Crystal, System, Method, Remark, Outward kinetic energy left to the GeH once it has escaped (estimated after a recoil of 8.827 eV) [eV]
H/Ge(110) with one H atop every surface Ge atom, "recoil ejection of GeH from the surface, GeH recoiling as a unit along the outward normal, bound to the surface by 3 Ge–Ge bonds, its Ge initially 1.26 Å below the uppermost atom, 1.36 nm² supercell at 0 K", r2SCAN molecular dynamics, not checked against measurements, 0.14